compound & case & functional & remark & result \\
\hline
methylated amorphous SiO2 (a model of SiOCH), with 2.8 Si-CH3 and 1.4 OH per nm² & bis(ethylcyclopentadienyl)ruthenium adsorbed on a full inhibitor layer of (diethylamino)trimethylsilane (bound by SiMe3(NEt2) + H* → SiC3H9* + C4H11N; 0.7 per nm²), 1.45 nm² cell, gas at 10 Pa & transition-state theory on rev-vdW-DF2//r2SCAN+rVV10 & not checked against measurements; one patch of a glass that a learned potential made; the slab may have a lower form; with estimated vibrations & log10 of the equilibrium fractional coverage by the intact molecule at 250 °C, ignoring reactions -8.3 \\
clean Ru(0001) & (cyclopentadienyl)tris(dimethylamido)hafnium adsorbed on a full inhibitor layer of benzenethiol (bound by PhSH → C6H5* + S* + ½ H2; 1.9 per nm²), 1.57 nm² cell, gas at 10 Pa & transition-state theory on rev-vdW-DF2//r2SCAN+rVV10 & not checked against measurements; with estimated vibrations & log10 of the equilibrium fractional coverage by the intact molecule at 250 °C, ignoring reactions -8.4 \\
(0001) surface of β-Si$_{3}$N$_{4}$ with 6.0 OH and 6.0 NH groups per square nanometre & tricarbonyl(trimethylenemethane)ruthenium adsorbed on a full inhibitor layer of bis(dimethylamino)dimethylsilane (bound by SiMe2(NMe2)2 + H* → SiC4H12N* + C2H7N; 2.0 per nm²), less one molecule per cell,, 1.50 nm² cell, gas at 10 Pa & transition-state theory on ωB97M-V//r2SCAN+rVV10 & not checked against measurements; the slab has a lower form; with estimated vibrations & log10 of the equilibrium fractional coverage by the intact molecule at 250 °C, ignoring reactions -7.1 \\
amorphous Al$_{2}$O$_{3}$ with 7.2×10¹⁴ OH/cm² & tricarbonyl(trimethylenemethane)ruthenium adsorbed on a full inhibitor layer of aniline (bound by aniline + OH* → C6H6N* + H2O; 4.5 per nm²), 1.11 nm² cell, gas at 10 Pa & transition-state theory on rev-vdW-DF2//r2SCAN+rVV10 & not checked against measurements; one patch of a glass that a learned potential made; the slab has a lower form; with estimated vibrations & log10 of the equilibrium fractional coverage by the intact molecule at 250 °C, ignoring reactions -10.5 \\
bare W(110) & tetrakis(ethylmethylamido)hafnium adsorbed on a full inhibitor layer of butylphosphonic acid (bound by BuPO3H2 → PC4H10O3* + ½ H2; 5.4 per nm²), less one molecule per cell,, 1.48 nm² cell, gas at 10 Pa & transition-state theory on optB88-vdW//r2SCAN+rVV10 & not checked against measurements; the reference layer relaxed to a lower form; with estimated vibrations & log10 of the equilibrium fractional coverage by the intact molecule at 250 °C, ignoring reactions -8.1 \\
amorphous HfO2 with 6.7 OH per nm² & MoCl5 adsorbed on a full inhibitor layer of butylphosphonic acid (bound by BuPO3H2 + OH* → PC4H10O3* + H2O; 3.3 per nm²), less one molecule per cell,, 1.19 nm² cell, gas at 10 Pa & transition-state theory on optB88-vdW//r2SCAN+rVV10 & not checked against measurements; one patch of a glass that a learned potential made; with estimated vibrations & log10 of the equilibrium fractional coverage by the intact molecule at 400 °C, ignoring reactions -4.3 \\